DFT results

In1 P1 Rb1 in C2/m, No. 12 by PET-MAD-S 1.6 (machine-learned potential) -> shear modulus (Hill average) 18.55 GPa, Young's modulus (Hill average) 45.94 GPa, Poisson's ratio (Hill average) 0.238, longitudinal speed of sound in a polycrystal 3.505 km/s, transverse speed of sound in a polycrystal 2.054 km/s, elastic Debye temperature 220.4 K
Ag1 Cu1 Sb6 Si4 in Cm, No. 8 by SG4 -> volume 26.9 Å³ per atom
As3 B4 Ga2 N3 in Amm2, No. 38 by r2SCAN+D3(BJ) -> formation energy 0.05 eV per atom
Ge3Si in C2/m, +1.5% uniaxial strain along [100], other dimensions held by DFT (PBEsol) -> computed smallest direct gap 0.444 eV